Simulation summary

α-cristobalite SiO2(101) with 2.4 OSiMe3 and 2.4 OH per nm², O atom (in O2S; bonded to S) of reacted SO2 (turned into CH3O2S (with CH3 from the slab, on Si)), coverage 0.61 per nm² / r2SCAN+rVV10 (remark: one of several forms of this termination; other products may be lower) / O-S bond distance: 1.47 Å / height above the topmost non-hydrogen atom of the adsorbate-free surface: 1.0 Å
adsorbate-free 4H-SiC(11-20), etch step CH2F2(g) → CH2 (on 1 Si) + 2 F (each on 1 Si) (CH2F2 breaking its C-F bond), 1.07 nm² supercell / rev-vdW-DF2//r2SCAN+rVV10 (remark: not checked against measurements; its electronic state is in doubt) / energy of the product relative to the separated reactants: -2.94 eV
(001)-oriented SnF4 surface, reaction Sn* + F* + Htfac(g) → Sn(tfac)* + HF(g) (tfac = trifluoroacetylacetonate) at a top Sn atom (originally bonded to 6 F), 1.65 nm² supercell / ωB97M-V//r2SCAN+rVV10 (remark: not checked against measurements) / reaction energy of the ligand's uptake: -0.35 eV
gallium zinc oxide (amorphous, 1 Ga per 5 Zn), O atom (bonded to 1 Ga and 2 Zn at 1.79 to 1.90 Å), pristine, quenched model 4 / LAK on r2SCAN geometries (remark: such values missed their lab check; a learned potential made the glass) / ¹⁷O quadrupolar coupling constant C_Q: 4.85 MHz
rutile SnO2 (P42/mnm), Al on Sn's site next to Sb on Sn's site, charge +1, spin 1/2, about C1 symmetry, nucleus: Sn with 6 O at 2.06 to 2.10 Å, 4.85 Å from the atom with the most spin / DD-PBE0 on HSE06 geometries / local spin population from Voronoi analysis: 0.000 electrons
reaction TiCpCl3* + H* → TiCpCl2* + HCl* on Si-terminated TiSi(210) (axes b < c < a) / r2SCAN+rVV10//rev-vdW-DF2 (remark: this method puts whole depositions too far uphill) / reaction energy with each species adsorbed separately: 0.75 eV
Ga dangling bond with three N back-bonds and added OH near the Si3N4 interface on the polar faces of GaN, 0.6 Å inside GaN from interface 1, Si3N4/GaN on the (0001) Ga face / r²SCAN (remark: one site in one model; the site was built around H, so may be tight; a lower structure may be missing; its depth differs with its charge; not checked against measurements) / E_b (positive if bound) relative to an isolated OH radical at fixed charge 0: 4.47 eV / binding energy of OH (positive for bound) referenced to the free OH radical, E_F at the valence-band maximum of GaN: 2.59 eV / E_b relative to an isolated OH radical (positive if bound), E_F at midgap of GaN: 3.77 eV / E_b(OH) relative to the isolated OH radical, E_b > 0 if bound, E_F = E_C of GaN: 4.47 eV
aq. H2O2 oxidation of Si(OH)F2-GeH3 (Si-Ge bond, SiGe cluster model), with 3 extra water molecules treated explicitly, 1 mol L⁻¹ etchant, oxidation via a multistep mechanism / ωB97M-V/SMD//B3LYP-D4 (remark: this method missed its lab check) / ΔG of the reactant complex vs. separated reactants (25 °C): 25.7 kJ/mol / ΔG(INT) vs. separated reactants (adduct, 25 °C): 47.7 kJ/mol / ΔG(TS2) vs. separated reactants (Ge–O forming, Si–Ge and O–O breaking, H transfer, 25 °C): 69.7 kJ/mol / ΔG_PC relative to isolated reactants (T = 25 °C): -454.8 kJ/mol
gallium zinc oxide (amorphous, 1 Ga per 1 Zn), O atom (bonded to 2 Ga; 3.99 Å from the defect) at an O vacancy holding one H (charge -1; as H on metal; the missing O was bonded to 2 Ga and 1 Zn; nearest metals Zn at 1.7 Å, Ga at 1.7 Å, Ga at 2.1 Å, Zn at 3.4 Å and Ga at 3.5 Å) / r²SCAN (remark: such values missed their lab check; a learned potential made the glass; metals trap two of the electrons) / ¹⁷O quadrupolar coupling constant C_Q: -6.03 MHz / asymmetry η_Q of the quadrupole coupling tensor: 0.38
a Si dangling bond (backed by two O and one Si) with P in place of the Si near the interface of SiO2 on Si(111), 1.4 Å into the amorphous SiO2 from interface 1 / HISS (remark: one site in one model; one charge is only metastable; the same calculation in HSE06 missed its lab check) / (0/-1) charge transition level above the Si VBM: 2.73 eV
oxidation by aqueous H2O2 of the Si–Si bond in silicon modeled as a SiF3–SiH2SiH3 cluster, with 3 extra water molecules treated explicitly, 1 mol L⁻¹ etchant, oxidation via a multistep mechanism / PBE0-D3(BJ)/SMD//B3LYP-D4 (remark: this method missed its lab check) / ΔG of the reactant complex vs. separated reactants (25 °C): 31.6 kJ/mol / ΔG of TS1 for Si-O bond formation at 25 °C with respect to the separate reactants: 32.5 kJ/mol / relative free energy ΔG of the adduct IM1 at 25 °C (separated reactants taken as zero): 27.9 kJ/mol / G_rel of intermediate 2 (adduct, 25 °C, reference: reactants at infinite separation): 27.4 kJ/mol / Gibbs energy of the third transition state relative to the separated reactants (Si-O forming, Si-Si breaking, O-O breaking and H transfer, 25 °C): 45.1 kJ/mol / ΔG_PC relative to isolated reactants (T = 25 °C): -492.2 kJ/mol
Ru(10-10) + 1.1 O nm⁻² (terrace), etch step *RuO3 + *O → RuO4(g) (the Ru is an adatom, and takes O from the terrace), 0.92 nm² supercell / r2SCAN+rVV10 (remark: r2SCAN+rVV10's magnetism here may be an artefact; the saddle may be that of another motion) / ZPE correction to the activation energy: -0.02 eV
Ruddlesden-Popper Ba4Ti3O10, (001) film at 0% biaxial strain, space group Fmm2, the ideal Ruddlesden-Popper cell's axes a ≤ b / DFT-LDA (remark: the same calculation in r2SCAN+rVV10 missed its lab check; the cell is polar, so this may be a frozen ferroelectric's response; r2SCAN+rVV10 missed a lab check of how strain shifts anatase's soft mode) / wavenumber of the soft transverse optical phonon polarised along a: 117 cm⁻¹ / soft-mode frequency along the b axis: 117 cm⁻¹ / soft-mode frequency along the c axis: 122 cm⁻¹ / soft-mode fraction of the ionic dielectric constant along a: 0.60 / proportion of the ionic dielectric response along b arising from the soft phonon: 0.60 / soft-mode fraction of the ionic dielectric constant along c: 0.14
amorphous 1:3:2 indium-gallium-zinc oxide, Zn atom (bonded to 4 O; 2.67 Å from the defect) at interstitial H (charge +1; as a hydroxyl; nearest metals Ga at 2.3 Å, Zn at 2.4 Å, Zn at 2.5 Å, Zn at 2.7 Å and Ga at 2.9 Å) / r²SCAN (remark: not checked against measurements; a learned potential made the glass; includes a lasting rearrangement of the glass; without the cell's charged background, about 0.2 eV higher per unit of positive charge; with the core hole its sign may differ) / initial-state Zn 1s core-level binding energy shift relative to the Zn average in the defect-free film: 0.43 eV / Zn 1s BE shift (initial state only, same atom, defective minus pristine): 0.18 eV
amorphous 1:4:1 indium-gallium-zinc oxide, O atom (neighbours Ga at 1.91 Å (which has 5 O), Ga at 2.02 Å (4 O), In at 2.32 Å (6 O), In at 2.35 Å (6 O); 1.75 Å from the defect) at an O vacancy (charge +2; the missing O was bonded to 3 Ga; nearest metals Ga at 1.6 Å, Ga at 2.3 Å, Ga at 3.0 Å, Ga at 3.2 Å and Ga at 3.3 Å), 1 eV broadening, energies calibrated against the measured ZnO peak / r2SCAN with a full core hole (remark: such values missed their lab check; a learned potential made the glass; includes a lasting rearrangement of the glass) / photon energy at which the O K-edge absorption cross section first reaches 0.25 Mb: 531.81 eV / centre of gravity of the oxygen K-edge X-ray absorption spectrum over 528–548 eV: 538.57 eV / O K-edge NEXAFS peak position (1st of 5): 533.1 eV / O K-edge NEXAFS peak energy (2nd peak out of 5): 534.9 eV / oxygen K-edge NEXAFS peak position (3rd peak out of 5): 537.0 eV / 4th peak energy in O K-XANES (of 5 peaks): 540.0 eV
diamond cubic Si, Co–Sn defect pair (Co_i–Sn_Si), charge +1, spin 1, about C2v symmetry, nucleus: Si with 4 Si at 2.35 to 2.39 Å and 1 Co at 2.76 Å, 2.76 Å from the atom with the most spin, mean of 4 alike / DD-PBE0 on HSE06 geometries (remark: the isotropic part lacks core polarization) / ²⁹Si Fermi contact term: -8.05 MHz / ²⁹Si dipolar hyperfine coupling T (A∥ = a_iso + 2T): -1.35 MHz
beta-Si3N4 (No. 176), Si–Hf defect pair (Si_N–Hf_Si), charge-state-specific ground-state geometry / HSE (remark: the supercell may bias an open shell's anisotropy; not checked against measurements) / lowest principal elastic dipole moment at charge -2 and E_F = E_v (positive sign: defect expands the lattice): 13.5 eV / intermediate principal value of the force dipole tensor (elastic dipole, positive for dilation of the crystal) in the -2 charge state, E_F at the valence band top: 18.9 eV / largest eigenvalue of the defect force-dipole tensor at charge -2, with the Fermi level at the valence band edge (positive when the defect expands the lattice): 36.7 eV
the reaction Hf(NH3)CpCl3* → HfCpCl3* + NH3* on Hf/N-terminated HfN(100) / harmonic transition-state theory on RPBE//rev-vdW-DF2 (remark: an adsorbate's ring lies on the surface, and has nearly left its metal; the barrier may be far too high, as the path may not begin at the reactant's lowest pose) / log10(k_1/s⁻¹), forward step, T = 200 °C: 5.0 / log10(k_1/s⁻¹), forward step, T = 300 °C: 6.4 / log10(k_1/s⁻¹), forward step, T = 400 °C: 7.4
N-terminated ε-TaN(10-11) slab with O in a subsurface interstitial position, weakest-bound O at 4.8 atoms/nm² (4/cell), most stable site at 2.15–4.3 Å depth, others still adsorbed / rev-vdW-DF2 / O height above the topmost atoms of the clean surface: -3.88 Å / closest oxygen–tantalum contact distance: 2.04 Å / closest oxygen–nitrogen contact distance: 2.38 Å / distance between O and its nearest O neighbour in the adsorbed layer: 4.53 Å / O Bader charge: -1.18 e
HfZrO4 (No. 7), W–Si defect pair (W_Hf–Si_Hf), polar orthorhombic phase, Hf and Zr in alternate (001) planes, charge -1, spin 3/2, about C1 symmetry, nucleus: O with 2 Zr at 2.00 to 2.14 Å and 1 W at 2.06 Å, 2.06 Å from the atom with the most spin / r2SCAN on HSE06 geometries (remark: in a test radical the isotropic part was over 25% off the all-electron value) / ¹⁷O Fermi contact term: -6.82 MHz / anisotropic part b of the ¹⁷O hyperfine interaction (A∥ = a_iso + 2b): 1.74 MHz
monoclinic (P21/c) ZrO2 with Sr on 6.25% of the cation sites and W on 6.25% of the cation sites, stress-free, one quasi-random Zr28Sr2W2O64 cell / r2SCAN+rVV10 / CN_eff(O): 3.2 / mean bond distance of O to its bonded neighbours: 2.129 Å
IrO2 (No. 136), B diffusing interstitially, fastest direction: [001] / r2SCAN+rVV10 + harmonic transition-state theory on rescaled r2SCAN geometries and vibrations (remark: not checked against measurements; most of the impurity would be trapped at vacancies, so a measured diffusivity would be lower) / base-10 logarithm of the diffusivity D (m²/s) at 100 °C: -27.0 / base-10 logarithm of the diffusivity D (m²/s) at 400 °C: -17.7 / base-10 logarithm of the diffusivity D (m²/s) at 800 °C: -13.3 / Arrhenius activation energy E_a of diffusion at 400 °C: 1.55 eV / log₁₀ of the diffusivity prefactor in m²/s at 400 °C: -6.0
Cu3Sn (Pmmn), D0a structure, axes b < c < a, in shear on (010) along [001], other stresses relaxed / r²SCAN / true shear stress at a shear strain of 1.4%: 0.80 GPa / true shear stress at a shear strain of 3.5%: 1.91 GPa / true shear stress at a shear strain of 7%: 3.51 GPa / true shear stress at a shear strain of 8.8%: 4.16 GPa / true shear stress at a shear strain of 10.5%: 4.68 GPa / true shear stress at a shear strain of 12.2%: 4.80 GPa
W(110) surface with a 1/2 ML (2×1) oxygen overlayer in threefold sites, C atom (in C6H18HfN3; bonded to 3 H and N; one of 6 alike) of the adsorbed product of the step Hf(NMe2)4 → Hf(NMe2)3* + NMe2*, adsorbed at a surface density of 0.88 × 10¹⁴ per cm² / PBEsol ΔSCF on r2SCAN+rVV10 geometries (remark: not checked against measurements; the product may have lower forms) / core-level C 1s binding-energy shift (relative to C bonded to 3 H and N in gaseous Hf(NMe2)4, a mean over 8 such atoms, after adding the adsorbate-free surface's work function): -0.48 eV
gas-phase dissociative ionization e⁻ + NbF5(NHMe2) → NbF4(NHMe2)⁺ + F + 2 e⁻ / PBE0-D3(BJ)//ωB97X-D3(BJ) (remark: not checked against measurements) / E_th (thermochemical, 0 K): 12.20 eV
amorphous 5:1:6 indium-gallium-zinc oxide, O atom (neighbours Ga at 1.97 Å (which has 5 O), Zn at 2.01 Å (4 O), In at 2.19 Å (4 O), In at 2.27 Å (4 O); 2.77 Å from the defect) at an O vacancy with one H 3.5 Å away (charge 0; as H on metal; the missing O was bonded to 3 In; the metals nearest to the vacant site are In at 2.0 Å, In at 2.3 Å, In at 2.5 Å, In at 2.8 Å and Zn at 3.4 Å) / LAK on r2SCAN geometries (remark: a learned potential made the glass; it may ionize in a larger cell; this form is never the stable one in HSE06) / s-channel spin population in the atom's projector augmented-wave sphere: 0.006 electrons / p-projected spin density integrated over the atomic PAW sphere: 0.061 electrons
Mo/o-ZrO2/Mo stack in short circuit ((001)-oriented Pca2_1 film, (110)-oriented metal), 8 cation planes thick, bcc Mo strained to fit the film, abrupt single-domain model, polarization counted from cubic fluorite, with 1 O removed for each outermost cation at its top interface, polarized away from the top interface / r2SCAN+rVV10 (remark: not checked against measurements) / E_z in the film (+z along the out-of-plane polarization): 1.1 MV/cm
bare (110)-oriented RuAl surface, ordered monolayer of the thiol C11H22S (R-SH → RS* + ½ H2, R = undec-10-enyl), 3.19 molecules/nm², 2 per cell / optB88-vdW on rev-vdW-DF2 geometries (remark: not checked against measurements; r2SCAN+rVV10's magnetism here may be an artefact; noisy by about 0.05 eV) / work function of the bare surface: 4.92 eV
a-InGaZnO4 terminated by OH at an areal density of 6.9 nm⁻², band of the Ga-O stretch of OH bonded to Ga (the higher in wavenumber of 2 such; one mode per cell) at the reacting site before the step O-H* + HfCl4 → O-HfCl3* + HCl, 1.2 nm² surface cell / rev-vdW-DF2 (remark: such values missed their lab check in r2SCAN+rVV10; one small patch, and a learned potential made the glass) / harmonic vibrational wavenumber ν̃: 641 cm⁻¹
HfSi2 (No. 63), cleavage on the (110) plane, C49, cell axes c < a < b, cleavage between planes separated by 0.70 Å, Si exposed on each surface / r²SCAN (remark: r2SCAN probably overstates the clean faces' magnetism) / decohesion energy without relaxation at a separation of 1.4 Å beyond the equilibrium interplanar spacing: 2.874 J/m^2 / decohesion energy without relaxation at a separation of 1.9 Å beyond the equilibrium interplanar spacing: 3.514 J/m^2 / decohesion energy without relaxation at a separation of 2.6 Å beyond the equilibrium interplanar spacing: 3.925 J/m^2 / decohesion energy without relaxation at a separation of 3.6 Å beyond the equilibrium interplanar spacing: 4.105 J/m^2 / decohesion energy for complete rigid separation: 4.180 J/m^2
clean (-111)-oriented monoclinic ZrO2 surface, surface Zr atom (bonded to 6 O, and to Cl of the adsorbate; 1.3 Å below the adsorbate-free surface's top heavy atom; one of 3 alike) beside reacted SOCl2 (split into ClOS (on O and Zr) and Cl (on Zr)), adsorbed at a surface density of 0.75 × 10¹⁴ per cm² / PBEsol ΔSCF on r2SCAN+rVV10 geometries (remark: its lab check passed, but had no case like this; its calibration, in a metal, may not carry over; other products may be lower; less sure for a transition metal in a compound) / BE(Zr 3d5/2) relative to E_vac of the surface prior to adsorption (single-line experimental calibration): 186.48 eV
HCl* → Cl* + H* on Si-terminated CoSi2(111) with 9.9 Cl/nm² preadsorbed, supercell area of 1.12 nm² / harmonic transition-state theory on RPBE//rev-vdW-DF2 (remark: the layer has a lower arrangement that the search missed; the surface itself rearranges; counts from the reactant's rearranged layer; may include a further rebuilding of the surface) / base-10 logarithm of the reaction probability per incident gas molecule at 300 °C, if not blocked by the layer: -17.5